Simulation summary

Q: What does RPBE give for H2Se adsorbed on bare TiN(100) (coverage 0.86 per nm², intact) (remark: the program warned about an electronic state)?
A: The shortest bond from adsorbate Se to surface Ti is 3.06 Å.